Calculated properties

monoclinic Ge7Si4C (Cm), neutral Si_Ge (site 5 of 7), 36-atom supercell, elemental reference states | HSE06 (remark: doubtful: it includes the strain energy of another functional's geometry) | formation energy -0.11 eV
tetragonal In4As3Sb (I-42m), neutral V_Sb, 32-atom supercell, elemental reference states | MACE-MPA-0 (machine-learned potential) | formation energy 1.70 eV
triclinic MgFePO5 (P1), neutral V_Fe, 32-atom supercell, elemental reference states | r2SCAN-L (remark: doubtful: it includes the strain energy of another functional's geometry) | formation energy 4.12 eV
tetragonal UAsSb (P4/nmm), neutral V_U, 24-atom supercell, elemental reference states | r²SCAN (remark: doubtful: it includes the strain energy of another functional's geometry) | formation energy 4.35 eV